We ran DFT-r2SCAN on an O atom (bonded to 3 In and 1 Ga; 3.85 Å from the defect) at an O vacancy holding two H (charge +2; as one H on metal and a hydroxyl; the missing O was bonded to 1 In and 2 Ga; nearest metals Ga at 1.8 Å, Ga at 2.0 Å, In at 2.6 Å, In at 3.3 Å and In at 3.3 Å) in amorphous In-Ga-O with In:Ga = 2:1 (remark: not checked against measurements; a learned potential made the glass; includes a lasting rearrangement of the glass; without the cell's charged background, about 0.2 eV higher per unit of positive charge; with the core hole its sign may differ) and found that its initial-state oxygen 1s core-electron binding energy minus its mean value in the film without defects is 0.79 eV and its initial-state chemical shift of the O 1s XPS binding energy from the same atom's defect-free value is -0.14 eV.